DFT results

AsIn₃N₂ (space group No. 8) was studied in PBEsol, where its density of states within about 0.4 eV of the Fermi level equals 0.085 states/eV per atom.
A Pb_Ag center (site 1 of 7) in Ag₇Au₃In₂ (space group No. 156) (on 1 of 28 sublattice sites) was studied in r2SCAN (remark: doubtful: the cells may differ in a second way, such as a distortion that only some of them made, so their differences needn't come from the stated change), where its density of states within about 0.4 eV of the Fermi level equals 0.313 states/eV per atom.
Within SCAN, a neutral Hf vacancy (site 1 of 2) in Hf2NbSiC4 (space group Pmc21) (32-atom cell) (remark: doubtful: the average over energy may be far from the value at the Fermi level itself, and can even change the other way) is found to have a density of states within about 0.4 eV of the Fermi level of 0.189 states/eV per atom.
Ir substituting for Sn in α-Sn (space group Fd-3m) (1 in 32) was studied in r2SCAN+SOC, where its density of states within about 0.4 eV of the Fermi level equals 0.210 states/eV per atom.
A neutral Va_Rh center (site 2 of 4) in LaMg₃Rh₈ (space group No. 8) (supercell of 36 atoms) was studied in r2SCAN+SOC, where its density of states within about 0.4 eV of the Fermi level equals 0.828 states/eV per atom.
Within r2SCAN, a Nb_Mo center in MoZn₄Zr (space group No. 216) (on 1 of 4 sublattice sites) is found to have a density of states within about 0.4 eV of the Fermi level of 0.659 states/eV per atom.
A neutral Arᵢ center in AlBaGa₂Zn (space group No. 119) (supercell of 25 atoms) was studied in PBEsol, where its density of states within about 0.4 eV of the Fermi level equals 0.278 states/eV per atom.
Within r2SCAN, a Fe_Pt center (next to 12 Pt) in CrPt₇ (space group No. 225) (x_Fe = 3.57%) is found to have a density of states within about 0.4 eV of the Fermi level of 1.154 states/eV per atom, a spin polarisation near the Fermi level of 23.77 %, a net spin moment of the cell of 19.27 μB and a largest spin moment on one atom of 3.546 μB.
Within PBEsol, a neutral Mo vacancy (site 1 of 3) in Mo7Ag (space group P4/mmm) (32-atom cell) is found to have a density of states within about 0.4 eV of the Fermi level of 0.827 states/eV per atom.
Within GAM, BiCu₃O₄ (space group No. 223) is found to have a density of states within about 0.4 eV of the Fermi level of 0.424 states/eV per atom.
Within N12, TiNi12 (space group I4/mmm) is found to have a density of states within about 0.4 eV of the Fermi level of 1.669 states/eV per atom, a spin polarisation near the Fermi level of -31.32 % and a largest spin moment on one atom of 0.396 μB.
Within r2SCAN-L, SSnTe (space group No. 109) is found to have a density of states within about 0.4 eV of the Fermi level of 0.330 states/eV per atom.
Within AM05, a Ti_Cu center in CsCl-type CuPd (on 1 of 16 sublattice sites) is found to have a density of states within about 0.4 eV of the Fermi level of 0.571 states/eV per atom.
Within HSE06, an Au_Pd center (site 1 of 4) in Hf₂LaPd₉ (space group No. 123) (on 1 of 18 sublattice sites) is found to have a density of states within about 0.4 eV of the Fermi level of 0.081 states/eV per atom.
Within AM05+SOC, UAl3 (space group Pm-3m) (remark: not the ground state) is found to have a density of states within about 0.4 eV of the Fermi level of 1.540 states/eV per atom, a largest spin moment on one atom of 1.477 μB and a largest orbital moment on one atom, in size of 1.587 μB.
A Si_Sn center in δ-AuSn (x_Si = 12.5%) was studied in optB88-vdW, where its density of states within about 0.4 eV of the Fermi level equals 0.370 states/eV per atom.
Au substituting for Rh (site 1 of 3) in La2Rh4Ge3Si (space group P-4m2) (1 in 16) was studied in r2SCAN+D3(BJ)-ATM, where its density of states within about 0.4 eV of the Fermi level equals 0.591 states/eV per atom.
Within rMS-RPBEl, a neutral Va_B center (site 3 of 3) in B₄FeHf (space group No. 65) (supercell of 24 atoms) is found to have a density of states within about 0.4 eV of the Fermi level of 0.329 states/eV per atom.
Within HISS, Ba substituting for Sr in SrRhAs (space group P63/mmc) (1 in 8) (remark: doubtful: the cells may differ in a second way, such as a distortion that only some of them made, so their differences needn't come from the stated change) is found to have a density of states within about 0.4 eV of the Fermi level of 0.479 states/eV per atom.
A Br_S center (next to 2 Cu and 2 Ge) in Cu₂GeS₃ (space group No. 44) (on 1 of 15 sublattice sites) was studied in HISS, where its density of states within about 0.4 eV of the Fermi level equals 0.093 states/eV per atom.
A neutral Ni_Ir center (next to 12 Ir) in Ir₃Ni (space group No. 123) (supercell of 32 atoms) was studied in r2SCAN, where its density of states within about 0.4 eV of the Fermi level equals 1.105 states/eV per atom.
Within r2SCAN, AuNi₃O (space group No. 221) is found to have a density of states within about 0.4 eV of the Fermi level of 1.255 states/eV per atom.
Within r2SCAN, Sn3Si5C4Ge4 (space group Cm) is found to have a density of states within about 0.4 eV of the Fermi level of 0.064 states/eV per atom and an energy of mixing from Si2CGe and Sn2CGe in the Pmc21 structure of -28.07 meV/atom.
Within r2SCAN-L, a neutral Va_Ni center in GaNi₄Zr (space group No. 216) (supercell of 24 atoms) is found to have a density of states within about 0.4 eV of the Fermi level of 0.830 states/eV per atom.
Within TM, Ta₄V₃ (space group No. 191) is found to have a density of states within about 0.4 eV of the Fermi level of 1.030 states/eV per atom.
A Gd_Y center in IrYZn (space group No. 157) (on 1 of 9 sublattice sites) was studied in optPBE-vdW, where its density of states within about 0.4 eV of the Fermi level equals 0.474 states/eV per atom, its spin polarisation near the Fermi level equals -1.04 %, its net spin moment of the cell equals 7.023 μB and its largest spin moment on one atom equals 6.762 μB.
A neutral Li interstitial in TaSn2SSe5 (space group Cm) (27-atom cell) was studied in r2SCAN+D3(BJ), where its density of states within about 0.4 eV of the Fermi level equals 0.274 states/eV per atom.
A neutral In vacancy in Ag8In2Sn (space group P-1) (33-atom cell) was studied in HSE06, where its density of states within about 0.4 eV of the Fermi level equals 0.247 states/eV per atom.
Within PBEsol, a neutral Va_Rh center in CuRh₃Y₂ (space group No. 166) (supercell of 24 atoms) is found to have a density of states within about 0.4 eV of the Fermi level of 0.735 states/eV per atom.
A neutral Zr vacancy in Y2ZrInO (space group P4/mmm) (30-atom cell) was studied in optB88-vdW, where its density of states within about 0.4 eV of the Fermi level equals 0.684 states/eV per atom.
Cu substituting for Ag in Zr2AgIn (space group P4/mmm) (1 in 8) was studied in r2SCAN, where its density of states within about 0.4 eV of the Fermi level equals 0.761 states/eV per atom.
Ir₂Ni₂Rh₃ (space group No. 2) was studied in LDA, where its density of states within about 0.4 eV of the Fermi level equals 1.414 states/eV per atom.